Calculated properties

| compound | space group | case | measured | functional | remark | result |
|---|---|---|---|---|---|---|
| AlInC₃N₆ | R3c | - | - | MACE-MPA-0 (machine-learned potential) | - | C44 27.16 GPa; ν_VRH 0.315; polycrystalline P-wave velocity 7.124 km/s; vt (polycrystal) 3.703 km/s; Debye characteristic temperature from elastic data 530.3 K |
| InGe₂TaTe₈ | Cm | uniaxial strain ∥ [010]: +1.5% | - | optB88-vdW | - | electronic DOS in a window of about ±0.4 eV centered on the Fermi energy 0.328 states/eV per atom |
| HfSi₇C₈ | P3m1 | - | - | DFT-LDA | - | me* 1.07 mₑ |
| NiAs-type titanium arsenide | - | - | - | r2SCAN meta-GGA | without LO-TO splitting | highest Γ-point phonon frequency 270 1/cm |
| scandium niobate | P4̄m2 | - | - | MACE-MPA-0+D3(BJ) (machine-learned potential) | - | mean atomic volume 10.6 Å³ per atom |
| Ag₃NbS₂Te₂ | Cmm2 | - | - | DFT (PBEsol) | - | heat of formation -0.19 eV per atom |
| CoAg₃Cu₂Sn₆ | P3̄m1 | uniaxial strain ∥ [112̄0]: +3%, transverse dimensions constant | - | PET-OMat-S (machine-learned potential) | - | E(ε) − E(0) 4.632 meV per atom; uniaxial tensile stress (negative in compression) 2.284 GPa |
| MgZnO2 | R3m | +1.2% uniaxial strain along [11-20] | - | rigid-ion Morse (force field) | - | mean atomic volume 11.9 Å³ per atom |
| CsCu2I3 | Cmcm | - | - | r2SCAN meta-GGA | - | harmonic average of the effective mass of holes over crystal directions 1.551 mₑ |
| SnSSe | - | sheet | - | MS2 | doubtful | me* 0.37 mₑ |
| YAlN₂ | R3̄m | - | - | DFT-LDA | - | heat of formation -1.88 eV per atom |
| LuScTa2O8 | C2 | -2% biaxial strain in the (001) plane | - | DFT (PBE) | - | mean atomic volume 11.5 Å³ per atom |
| barium iron tantalate | Fm3̄m | - | - | DFT (PBEsol) | - | highest spin moment of any atom 3.821 μB |
| hafnium ditelluride | P3̄m1 | - | a = 3.951, c = 6.659 Å (CdI2 type) | PBE+D3(BJ) | - | density 8.404 g/cm³; ⟨dNN⟩ 2.870 Å; unit-cell parameter a 3.884 Å; unit-cell edge length c 6.560 Å; mean distance d_avg of the 3 nearest atoms from the Te site 2.870 Å |
| NbW2 | I4/mmm | - | - | revTPSS | - | electronic DOS in a window of about ±0.2 eV centered on the Fermi energy 0.388 states/eV per atom; mean magnitude of the group velocity on the Fermi surface 8.116 10⁵ m/s |
| CoNiTi2O6 | R3 | +2.4% uniaxial strain along [0001] | - | r2SCAN meta-GGA | not the ground state | unit-cell parameter a 5.013 Å; unit-cell edge length c 14.11 Å; density 5.020 g/cm³; ⟨dNN⟩ 1.903 Å; shortest center-to-vertex distance in the O coordination polyhedron 1.865 Å; longest O–X distance (X = first-shell neighbor) 2.172 Å |
| SiSn | I-4m2 | - | - | DFT (PBEsol) | - | heat of formation 0.27 eV per atom |
| Li₁₂Bi₄SO₁₁ | Amm2 | - | - | DFT (PBE) | - | electronic DOS in a window of about ±0.4 eV centered on the Fermi energy 0.208 states/eV per atom |
| TaSiC₂ | P3m1 | - | - | rSCAN | doubtful: it includes the strain energy of another functional's geometry | heat of formation -0.10 eV per atom |
| NaVSe₂ | R3̄m | lattice fixed to that of NaInSe₂ | - | DFT-LDA | - | DOS at the Fermi level 1.198 states/eV per atom; mean magnitude of the group velocity on the Fermi surface 1.256 10⁵ m/s; near-EF spin polarization 100 %; highest spin moment of any atom 2.390 μB |
| NiSbTe₄ | P2/m | - | - | PBE+D3(BJ) | - | mean atomic volume 25.9 Å³ per atom |
| ordered Si₀.₅Ge₂.₅N₄ | I4̄ | biaxially strained by +1.5% in the (001) plane | - | PET-MAD-S 1.6 (machine-learned potential) | - | mean atomic volume 11.1 Å³ per atom |
| Hf₃Se₅S | - | sheet | - | TPSS | - | harmonic average of the effective mass of holes over crystal directions 0.201 mₑ |
| PbSiN₂ | P3m1 | - | - | r²SCAN+rVV10 | without LO-TO splitting | highest Γ-point phonon frequency 952 1/cm |
| Hf₃AlC | Pm3̄m | - | - | DFT (PBEsol) | - | bulk modulus K 159 GPa |
| MgFe2O4 | I41/amd | -2.4% uniaxial strain along [100], other dimensions held | unstrained MgFe2O4 (spinel, Fd-3m): saturation moment per atom 0.157 μB (0 K) | HSE06 hybrid DFT | - | net spin moment 0.00 Bohr magnetons per atom |
| TaVS5 | Pm | at 7.5 GPa | - | DFT-LDA | - | mean atomic volume 16.4 Å³ per atom |
| BVO | Cmmm | - | - | DFT (PBEsol) | doubtful | electronic DOS in a window of about ±0.2 eV centered on the Fermi energy 0.098 states/eV per atom |
| Y₂TaNbO₈ | Pnc2 | - | - | DFT (PBEsol) | - | density 6.344 g/cm³; ⟨dNN⟩ 1.980 Å; unit-cell parameter a 5.164 Å; lattice parameter b 4.582 Å; unit-cell edge length c 12.82 Å; mean distance d_avg of the 6 nearest atoms from the Y site 2.241 Å |
| β-MgPd₃ | Pm3̄m | - | - | SCAN | - | electronic DOS in a window of about ±0.2 eV centered on the Fermi energy 0.897 states/eV per atom; mean magnitude of the group velocity on the Fermi surface 3.317 10⁵ m/s |
| YReRu2Si2 | Cmmm | +2% uniaxial strain along [100], other dimensions held | - | SevenNet-0 (machine-learned potential) | - | E(ε) − E(0) 3.954 meV per atom; uniaxial tensile stress (negative in compression) 3.780 GPa |
| Al₃NSb₂ | I4̄m2 | - | - | HSE06 hybrid DFT | - | calculated band gap 0.00 eV |